First-principles data

rev-vdW-DF2 predicts that subsurface interstitial H under the Ir(100) surface (1.7 H atoms/nm², most stable site 2.15 to 4.3 Å deep) (remark: this method missed its lab check on pure metals; the real surface reconstructs, unlike this one; reference state: not fully relaxed) has an energy referenced to hydrogen adsorbed on the surface of 1.60 eV.
BEEF-vdW on rescaled rev-vdW-DF2 geometries gives interstitial hydrogen beneath the stepped Mo(321) surface (H coverage 14.4 atoms/nm² (8 per cell), most weakly bound atom at its most stable subsurface site within 2.15 Å of the surface, the rest staying adsorbed) (remark: the same calculation in rev-vdW-DF2 missed its lab check on pure metals) an energy referenced to hydrogen adsorbed on the surface of 0.82 eV.
rev-vdW-DF2 gives an interstitial H atom beneath the C54-TiSi2(111) surface with Si termination (axes a < b < c, the most weakly bound atom of an adsorbed layer of 10.3 H atoms/nm² (7 per cell), with the others left on the surface, most stable site up to 2.15 Å deep) (remark: this method missed its lab check on pure metals; the clean surface is partly reconstructed; the layer reconstructs the surface, and other reconstructions may be lower) an energy referenced to hydrogen adsorbed on the surface of 0.65 eV.
rev-vdW-DF2 gives subsurface interstitial H under the Al-terminated Al3Ta(110) surface (the most weakly bound atom of an adsorbed layer of 10.0 H atoms/nm² (7 per cell), with the others left on the surface, most stable site up to 2.15 Å deep) (remark: this method missed its lab check on pure metals) an energy referenced to hydrogen adsorbed on the surface of 0.66 eV.
r²SCAN+rVV10 on rescaled rev-vdW-DF2 geometries predicts that interstitial H in the subsurface of Al/Ni-terminated NiAl(110) (H coverage 10.0 atoms/nm² (7 per cell), most weakly bound atom at its most stable subsurface site within 2.15 Å of the surface, the rest staying adsorbed) (remark: the same calculation in rev-vdW-DF2 missed its lab check on pure metals) has an energy referenced to hydrogen adsorbed on the surface of 0.64 eV.
r²SCAN+rVV10 on rescaled rev-vdW-DF2 geometries gives hydrogen interstitial in the subsurface region of Cu(111) (adsorbate density 9.9 H nm⁻² (5/cell), lowest-energy position of the weakest-bound atom for depths from 2.15 to 4.3 Å, remaining adsorbates on the surface) (remark: the same calculation in rev-vdW-DF2 missed its lab check on pure metals) an energy referenced to hydrogen adsorbed on the surface of 0.70 eV.
r²SCAN+rVV10 on rescaled rev-vdW-DF2 geometries predicts that interstitial H in the subsurface of Co/Si-terminated CoSi(100) (1.3 H/nm², most stable site at depth ≤ 2.15 Å) (remark: the same calculation in rev-vdW-DF2 missed its lab check on pure metals; the slab may have a lower magnetic state) has an energy referenced to hydrogen adsorbed on the surface of 0.95 eV.
r²SCAN+rVV10 on rescaled rev-vdW-DF2 geometries gives hydrogen interstitial in the subsurface region of Rh(111) (adsorbate density 14.2 H nm⁻² (8/cell), lowest-energy position of the weakest-bound atom for depths from 2.15 to 4.3 Å, remaining adsorbates on the surface) (remark: the same calculation in rev-vdW-DF2 missed its lab check on pure metals; the slab may have a lower magnetic state) an energy referenced to hydrogen adsorbed on the surface of 0.79 eV.